DFT results

LDA predicts that a neutral indium-on-gallium antisite defect (In_Ga) (site 4 of 7) in Ga7InSe7Te (P3m1) (48-atom supercell) has a calculated ε(lowest unoccupied) − ε(highest occupied) of 0.046 eV.
PBEsol gives cadmium at the thallium position (Cd_Tl) (4-fold site) in tetragonal STl (I4/mcm) (1/16 substitution) a calculated ε(lowest unoccupied) − ε(highest occupied) of 0.000 eV.
HSE06 gives antimony at the tellurium position (Sb_Te) (site 3 of 4) in Hg3SeTe2 (P3m1) (1/16 substitution) a calculated ε(lowest unoccupied) − ε(highest occupied) of 0.000 eV.
optPBE-vdW predicts that N substituting for O (3-fold site) in MgNi4O8 (R-3m) (1 in 16) (remark: not the ground state) has a calculated ε(lowest unoccupied) − ε(highest occupied) of 0.000 eV.
PBEsol gives nickel at the zinc position (Ni_Zn) in stannite Cu2GeS4Zn (I-42m) (1/4 substitution) (remark: doubtful: the moment doesn't fit the electron count, so bands are partly filled on this k-mesh) a calculated ε(lowest unoccupied) − ε(highest occupied) of 0.000 eV.
PBEsol gives a neutral tellurium-on-sulfur antisite defect (Te_S) in Cd3STe3Zn (Amm2) (32-atom supercell) a calculated ε(lowest unoccupied) − ε(highest occupied) of 0.175 eV.
optB86b-vdW gives Cu2GeS2Se2Zn (Fmm2) a calculated ε(lowest unoccupied) − ε(highest occupied) of 0.097 eV.
MS0 predicts that a neutral Sc vacancy (site 2 of 2) in Y2Sc3GaN6 (C2/m) (36-atom cell) has a calculated ε(lowest unoccupied) − ε(highest occupied) of 0.000 eV.
LDA predicts that arsenic at the tellurium position (As_Te) (next to 3 Hf) in a sheet of ordered Hf0.75Ti0.25Te2 (1/24 substitution) has a calculated ε(lowest unoccupied) − ε(highest occupied) of 0.000 eV.
HSE06+D3(BJ) gives Rh substituting for W in 2H-WSe2 (P63/mmc) (25% Rh) a calculated ε(lowest unoccupied) − ε(highest occupied) of 0.000 eV.
optB88-vdW predicts that Se substituting for As (site 2 of 4) in In6NPAs4 (Pm) (1 in 8) has a calculated ε(lowest unoccupied) − ε(highest occupied) of 0.000 eV.
TM gives PbSn4Se5 (lead tin selenide) (C2/m) a calculated ε(lowest unoccupied) − ε(highest occupied) of 0.018 eV.
B1WC predicts that hafnium at the scandium position (Hf_Sc) in CsCl-type CoSc (1/16 substitution) (remark: doubtful: the moment doesn't fit the electron count, so bands are partly filled on this k-mesh) has a calculated ε(lowest unoccupied) − ε(highest occupied) of 0.000 eV, a total magnetization of the cell of 2.5 Bohr magnetons and a largest atomic spin magnetic moment of 1.109 Bohr magnetons.
PBEsol predicts that O substituting for F (next to 1 Bi and 1 Zn) in ZnBi2F8 (C2/m) (1 in 32) has a calculated ε(lowest unoccupied) − ε(highest occupied) of 0.641 eV.
N12 predicts that neutral hydrogen at an interstitial site (H_i) in K2Na2SSe (P4mm) (24-atom supercell) has a calculated ε(lowest unoccupied) − ε(highest occupied) of 0.305 eV.
HSE06+D3(BJ) gives chlorine at the selenium position (Cl_Se) (site 1 of 4) in Ga3In3S2Se4 (P3m1) (1/12 substitution) a calculated ε(lowest unoccupied) − ε(highest occupied) of 0.000 eV.